Calculated properties

Q: What does a dielectric-dependent hybrid+SOC give for the interface of yttrium scandate with potassium tantalate, pseudomorphic on KNbO$_{3}$(001) (remark: this method failed a lab check: barrier for electrons)?
A: The E$_{c}$(KTaO$_{3}$) - E$_{c}$(YScO$_{3}$) is -2.77 eV.

Q: What does HSE06+SOC give for the interface of Al$_{x}$Ga$_{1-x}$N (x = 0.5625) with Al$_{x}$Ga$_{1-x}$N (x = 0.0625), pseudomorphic on GaN(0001)?
A: The E$_{c}$(Al$_{0.0625}$Ga$_{0.9375}$N) - E$_{c}$(Al$_{0.5625}$Ga$_{0.4375}$N) is -0.585 eV, the calculated band gap of Al$_{0.5625}$Ga$_{0.4375}$N is 4.22 eV and the calculated band gap of Al$_{0.0625}$Ga$_{0.9375}$N is 3.35 eV.

Q: What does HSE06+SOC give for the interface of In$_{0.1875}$Al$_{0.6875}$Ga$_{0.125}$N with In$_{x}$Ga$_{1-x}$N (x = 0.125), pseudomorphic on GaN(10$\bar{1}$0)?
A: The E$_{c}$(In$_{0.125}$Ga$_{0.875}$N) - E$_{c}$(In$_{0.1875}$Al$_{0.6875}$Ga$_{0.125}$N) is -0.478 eV, the calculated band gap of In$_{0.1875}$Al$_{0.6875}$Ga$_{0.125}$N is 3.73 eV and the calculated band gap of In$_{0.125}$Ga$_{0.875}$N is 2.77 eV.

Q: What does HSE06+SOC give for Zn0.375Cd0.625Se/Zn0.25Cd0.1875Mg0.5625S0.375Se0.625 on InP(001)?
A: The E$_{c}$(Zn$_{0.25}$Cd$_{0.1875}$Mg$_{0.5625}$S$_{0.375}$Se$_{0.625}$) - E$_{c}$(Zn$_{0.375}$Cd$_{0.625}$Se) is 0.645 eV, the E$_{v}$(Zn$_{0.375}$Cd$_{0.625}$Se) - E$_{v}$(Zn$_{0.25}$Cd$_{0.1875}$Mg$_{0.5625}$S$_{0.375}$Se$_{0.625}$) is 0.584 eV, the calculated band gap of Zn$_{0.375}$Cd$_{0.625}$Se is 1.62 eV and the calculated band gap of Zn$_{0.25}$Cd$_{0.1875}$Mg$_{0.5625}$S$_{0.375}$Se$_{0.625}$ is 2.85 eV.

Q: What does HSE06+SOC give for Zn0.4375Cd0.5625Se/Cd0.6875Mg0.3125S on Zn0.5Cd0.5Se(001)?
A: The E$_{c}$(Cd$_{0.6875}$Mg$_{0.3125}$S) - E$_{c}$(Zn$_{0.4375}$Cd$_{0.5625}$Se) is 0.220 eV, the E$_{v}$(Zn$_{0.4375}$Cd$_{0.5625}$Se) - E$_{v}$(Cd$_{0.6875}$Mg$_{0.3125}$S) is 0.732 eV, the calculated band gap of Zn$_{0.4375}$Cd$_{0.5625}$Se is 1.68 eV and the calculated band gap of Cd$_{0.6875}$Mg$_{0.3125}$S is 2.64 eV.

Q: What does HSE06+SOC give for the interface of In$_{x}$Al$_{1-x}$N (x = 0.125) with Al$_{x}$Ga$_{1-x}$N (x = 0.875), pseudomorphic on In$_{0.125}$Al$_{0.875}$N(0001)?
A: The E$_{c}$(Al$_{0.875}$Ga$_{0.125}$N) - E$_{c}$(In$_{0.125}$Al$_{0.875}$N) is 0.527 eV, the calculated band gap of In$_{0.125}$Al$_{0.875}$N is 4.40 eV and the calculated band gap of Al$_{0.875}$Ga$_{0.125}$N is 4.96 eV.

Q: What does a dielectric-dependent hybrid+SOC give for the interface of KNb$_{x}$Sb$_{1-x}$O$_{3}$ (x = 0.75) with NaTa$_{x}$Nb$_{1-x}$O$_{3}$ (x = 0.25), pseudomorphic on BaTiO$_{3}$(001) (remark: this method failed a lab check: barrier for electrons)?
A: The E$_{c}$(NaTa$_{0.25}$Nb$_{0.75}$O$_{3}$) - E$_{c}$(KNb$_{0.75}$Sb$_{0.25}$O$_{3}$) is 0.227 eV.

Q: What does a dielectric-dependent hybrid+SOC give for La0.5Bi0.5Al0.75Sc0.25O3/LaAl0.75Sc0.25O3 on La0.5Bi0.5Al0.75Sc0.25O3(001) (remark: this method failed a lab check: barrier for electrons)?
A: The E$_{c}$(LaAl$_{0.75}$Sc$_{0.25}$O$_{3}$) - E$_{c}$(La$_{0.5}$Bi$_{0.5}$Al$_{0.75}$Sc$_{0.25}$O$_{3}$) is 1.56 eV.